Calculated properties

When the point defect Pb(Bi) in cubic IrBiS [P2_13] (site fraction 1/16) is calculated with HSE06 hybrid DFT, the computed width of the largest electronic gap close to EF is 1.292 eV and the computed E_LUMO − E_HOMO is 0.000 eV.
We ran HSE06 hybrid DFT on the point defect Y(i)⁰ in rhombohedral Y6ScGaN8 [R-3m] (supercell of 48 atoms) and found that its computed width of the largest electronic gap close to EF is 0.682 eV and its computed E_LUMO − E_HOMO is 0.000 eV.